First-principles data

According to TASK on r²SCAN geometries, I-substituted SnO2 (P42/mnm, O-site dopant fraction x = 3.12%, N_I = 1.7×10²¹ cm⁻³) (q = 0 dopants in a periodic supercell, undoped-host r2SCAN lattice parameters, site symmetry Cs, scalar-relativistic) (remark: the same calculation in HSE06 missed its lab check; the host is distorted throughout the cell; another form is close in energy, and other methods may prefer it; the Fermi level is uncertain) has a Fermi energy EF above the valence-band maximum (VBM) of 4.266 eV and an increase in the optical gap ΔEg,opt of 1.850 eV.